DFT results

crystal; symmetry; case; method; result
Ba2ReH7; Cm; +1.6% biaxial strain in the (001) plane; PBEsol; "elastic strain energy 1.660 meV per atom; direction-averaged in-plane stress σip (positive for tension) 1.194 GPa"
Al4P2AsSb; Amm2; +0.75% biaxial strain in the (001) plane; r2SCAN; "elastic strain energy 0.955 meV per atom; direction-averaged in-plane stress σip (positive for tension) 0.877 GPa"
WSSe; R3m; +0.5% biaxial strain in the (0001) plane; BEEF-vdW; "elastic strain energy 0.682 meV per atom; direction-averaged in-plane stress σip (positive for tension) 1.120 GPa"
wolframite-type magnesium molybdate; P2/c; -3.6% biaxial strain in the (001) plane, other dimensions held; r2SCAN; "elastic strain energy 31.29 meV per atom; direction-averaged in-plane stress σip (positive for tension) -14.06 GPa"
CuHg2InTe4; Cm; +2.4% biaxial strain in the (010) plane; r2SCAN; "elastic strain energy 8.574 meV per atom; direction-averaged in-plane stress σip (positive for tension) 1.729 GPa"
Ba2ScO3F; P4/nmm; -1.6% uniaxial strain along [001]; PBEsol; "elastic strain energy 1.423 meV per atom; σ (uniaxial, tension positive) -1.778 GPa"
Fe2Co; P-3m1; +3% biaxial strain in the (0001) plane, other dimensions held; EAM (force field); "elastic strain energy 26.61 meV per atom; direction-averaged in-plane stress σip (positive for tension) 11.50 GPa"
Sc2SSe2; Immm; +1.5% biaxial strain in the (001) plane; PET-OMat-S+D3(BJ) (machine-learned potential); "elastic strain energy 5.011 meV per atom; direction-averaged in-plane stress σip (positive for tension) 2.340 GPa"
Be3Hg2ZnS6; P3m1; -2.4% biaxial strain in the (0001) plane; r2SCAN; "elastic strain energy 9.469 meV per atom; direction-averaged in-plane stress σip (positive for tension) -3.517 GPa"
Ca2Sn3O8; C2/m; -2% uniaxial strain along [010]; rigid-ion Morse (force field); "elastic strain energy 3.412 meV per atom; σ (uniaxial, tension positive) -3.942 GPa"
SiGe; P-4m2; +1% uniaxial strain along [100]; PBEsol; "elastic strain energy 0.937 meV per atom; σ (uniaxial, tension positive) 1.406 GPa"
Mg2STe; P3m1; -3% uniaxial strain along [0001], other dimensions held; LDA; "elastic strain energy 5.392 meV per atom; σ (uniaxial, tension positive) -2.095 GPa"
GeSiC2; R3m; +2.4% shear strain between [1-100] and [0001]; WC; "elastic strain energy 2.277 meV per atom; σ_shear 2.571 GPa"
B3As2Sb; Imm2; +1.5% uniaxial strain along [010]; MACE-MPA-0 (machine-learned potential); "elastic strain energy 1.823 meV per atom; σ (uniaxial, tension positive) 2.551 GPa"
Mg3BN3; P4/mmm; -1% biaxial strain in the (001) plane; LDA; "elastic strain energy 2.072 meV per atom; direction-averaged in-plane stress σip (positive for tension) -3.205 GPa"
Mg3Zn3S2Te3Se; Cm; +2% uniaxial strain along [010], other dimensions held; GAM; "elastic strain energy 2.205 meV per atom; σ (uniaxial, tension positive) 1.348 GPa"
HfSe3; P21/m; -1.5% biaxial strain in the (001) plane; HSE06+D3(BJ); elastic strain energy 5.221 meV per atom
sphalerite-type cadmium telluride; -; +2% biaxial strain in the (110) plane; bond-order (force field); "elastic strain energy 5.464 meV per atom; direction-averaged in-plane stress σip (positive for tension) 1.272 GPa"
strontium zirconate; Pnma; +6.75% shear strain between [010] and [100]; PET-MAD-S 1.6 (machine-learned potential); "elastic strain energy 17.90 meV per atom; σ_shear 6.082 GPa"
3C-aluminum nitride; -; -1% uniaxial strain along [111]; PBEsol+D3(BJ); "elastic strain energy 1.429 meV per atom; σ (uniaxial, tension positive) -4.202 GPa"
Ag2CdGeTe2Se2; C2; +1.5% biaxial strain in the (100) plane, other dimensions held; r2SCAN; "elastic strain energy 3.850 meV per atom; direction-averaged in-plane stress σip (positive for tension) 1.368 GPa"
vacancy-ordered double perovskite rubidium hexabromostannate; Fm-3m; +0.75% biaxial strain in the (001) plane; PBEsol; "elastic strain energy 0.163 meV per atom; direction-averaged in-plane stress σip (positive for tension) 0.127 GPa"
Cs2H2FCl3; Fmm2; +1.2% uniaxial strain along [100]; PET-OMat-S (machine-learned potential); "elastic strain energy 0.193 meV per atom; σ (uniaxial, tension positive) 0.179 GPa"
L12 Pt3Ag; -; +0.8% uniaxial strain along [001]; PET-OMat-S (machine-learned potential); "elastic strain energy 0.308 meV per atom; σ (uniaxial, tension positive) 0.783 GPa"